DFT results

Ti$_{3}$Se$_{2}$ (I4/mmm, tetragonal) by rVV10 -> formation enthalpy -0.87 eV per atom
Pt$_{5}$CdP (P4/mmm, tetragonal) by DFT-LDA -> average DOS within approximately ±0.2 eV of the Fermi level 0.447 states/eV per atom
LiClF6 (R-3) by DFT (PBEsol) (remark: without LO-TO splitting) -> ω$_{max}$(Γ) 663 cm^-1
Mg2YPd2 (I4/mmm) by DFT (PBEsol) -> bulk modulus 82 GPa
BaLaNaS$_{3}$ (Cmcm, orthorhombic) by r2SCAN meta-GGA -> reciprocal of the direction-averaged inverse hole effective mass 1.191 m0, highest Γ-point phonon frequency of the simulation cell 305.3 cm^-1
ordered In$_{0.5}$Al$_{0.5}$N (R3m, rhombohedral) by r2SCAN meta-GGA -> volume 12.9 Å³/atom
CaPb$_{2}$Br$_{5}$Cl (Cm, monoclinic) by r2SCAN meta-GGA -> static dielectric constant ε$_{0}$ 13.4
ordered InTe$_{0.5}$S$_{0.5}$ (Pmn2$_{1}$, orthorhombic), under uniaxial strain of +2.4% in the [001] direction by DFT (PBEsol) -> longest In–neighbour distance in the first coordination sphere 2.894 Å, ⟨ε$_{⊥}$⟩ -1.269 %
VTl$_{2}$F$_{4}$ (I4/mmm, tetragonal) by HISS -> lowest ω$_{opt}$(Γ) (< 0 if imaginary) 27.71 cm^-1
SrCa$_{2}$Ga$_{4}$ (Immm, orthorhombic), biaxially strained by +3.6% in the (001) plane by HSEsol -> volume 27.2 Å³/atom
Zn$_{2}$GeSiN$_{4}$ (I$\bar{4}$2m, tetragonal), under uniaxial strain of -2% in the [001] direction by DFT (PBEsol) -> lowest ω$_{opt}$(Γ) (< 0 if imaginary) 183.4 cm^-1
OsIr$_{7}$ (Fm$\bar{3}$m, cubic) by MS0 -> volume 13.8 Å³/atom